First-principles data

Crystal & Space group & Theory & Computed bandgap [eV] \\
\hline
C$_2$H$_8$N$_4$O$_3$ & #14 & vdW-DF-C09 & 5.29 \\